Simulation summary

R-phase bismuth iron oxide, -2% biaxial strain in the (11-20) plane
functional: DFT (PBEsol)
net magnetization: 0.0 μ_B/atom
lab value: BiFeO3 (perovskite): saturation moment per atom = 0.01 μB (in a saturating field, 5 K, weak ferromagnetism of canted antiferromagnet, epitaxial film, SQUID magnetometry)

nickelous oxide [R3m, no. 160]
functional: DFT (PBEsol)
net magnetization: 0.8 μ_B/atom